We ran r2SCAN+U on the iron indium fluoride FeInF6 (P-31c) (temp. 600 K) and found that its a-axis lattice thermal conductivity of a single 100 nm grain is 1.7 W m⁻¹ K⁻¹, its b-axis lattice thermal conductivity of a single 100 nm grain is 1.7 W m⁻¹ K⁻¹ and its phonon thermal conductivity in the c direction inside one 100 nm grain is 2.9 W m⁻¹ K⁻¹. When Sc9Ni5Ge8 (Immm) is calculated with r2SCAN meta-GGA, the one-dimensional rms displacement of Sc atoms at 0 K is 0.046 angstrom, the one-dimensional rms displacement of Ni atoms at 0 K is 0.045 angstrom and the one-dimensional rms displacement of Ge atoms at 0 K is 0.040 angstrom. We ran r2SCAN meta-GGA on intermetallic YHg3 (P63/mmc) and found that its a-axis plasma energy is 5.2 eV and its plasma energy along the c axis is 5.1 eV. When electrons in Sr2RuH6 (Fm-3m) is calculated with HSE06 + spin-orbit coupling, the Seebeck coefficient at 900 K and a carrier concentration of 1e+18 cm⁻³ is -704 uV/K, the Seebeck coefficient at 900 K and a carrier concentration of 1e+19 cm⁻³ is -506 uV/K, the Seebeck coefficient at 900 K and a carrier concentration of 1e+20 cm⁻³ is -310 uV/K and the Seebeck coefficient at 900 K and a carrier concentration of 1e+21 cm⁻³ is -136 uV/K. We ran r2SCAN meta-GGA on Ca2ZrSnO6 (R3) and found that its stiffness matrix element C11 is 298 GPa, its stiffness matrix element C12 is 131 GPa, its stiffness matrix element C13 is 104 GPa, its stiffness matrix element C33 is 203 GPa, its stiffness matrix element C44 is 86.9 GPa and its stiffness matrix element C14 is -3.1 GPa. We ran r2SCAN+rVV10 on Ge4SeS3 (P-1) and found that its u_rms(S) along a at 298 K is 0.115 angstrom, its root-mean-square displacement of sulfur atoms along b at 298 K is 0.115 angstrom and its root mean square atomic displacement (S, ∥ c, 298 K) is 0.114 angstrom. We ran r2SCAN+rVV10 on Cu2MnGaTe4 (I-42m) (at 300 K) (remark: metallic, and in good metals electrons carry most of the heat; the lattice part leaves out scattering by electrons, so may be too high) and found that its a-axis lattice thermal conductivity of a single 100 nm grain is 3.6 W m⁻¹ K⁻¹, its b-axis lattice thermal conductivity of a single 100 nm grain is 3.6 W m⁻¹ K⁻¹ and its phonon thermal conductivity in the c direction inside one 100 nm grain is 3.5 W m⁻¹ K⁻¹. We ran HSE06 + spin-orbit coupling on electrons in tristrontium silicate (I4/mcm) and found that its maximum PF/τ at 300 K is 7.5 ×10¹⁰ W/(m K² s), its maximum PF/τ at 600 K is 23 ×10¹⁰ W/(m K² s) and its maximum PF/τ at 900 K is 37 ×10¹⁰ W/(m K² s). When LiAlP2S6 (C2/c) is calculated with r2SCAN+rVV10, the mean on-site interatomic force constant (IFC) for Li is 28 N/m, the mean on-site interatomic force constant (IFC) for Al is 133 N/m, the mean on-site interatomic force constant (IFC) for P is 394 N/m and the mean on-site interatomic force constant (IFC) for S is 162 N/m. We ran r2SCAN+rVV10 on the scandium indium hafnium selenide Sc3In3HfSe8 (R-3m) (temp. 300 K) and found that its upper cut-off frequency enclosing 50% of the integrated spectral thermal conductivity κ(ω) for 100 nm grains is 55 cm^-1 and its upper cut-off frequency enclosing 90% of the integrated spectral thermal conductivity κ(ω) for 100 nm grains is 220 cm^-1. We ran r2SCAN meta-GGA on CaSi(PO4)2 (C2/m) and found that its most intense Raman peak is 1083 cm^-1, its percentage of the total Raman spectral area in the strongest line is 23, its scattering efficiency of the strongest Raman line is 28 ×10⁻⁹ per cm per sr, its total Raman scattering efficiency is 120 ×10⁻⁹ per cm per sr and its average high-frequency dielectric constant ε_∞ is 2.75. When samsonite (Ag4MnSb2S6) is calculated with HSE06 hybrid DFT, the ε_inf is 7.77, the refractive index n is 2.79, the refractive index anisotropy (Δn) is 0.045, the sub-bandgap reflectance is 0.223 and the electronic polarizability volume is 46.7 Å³ per formula unit.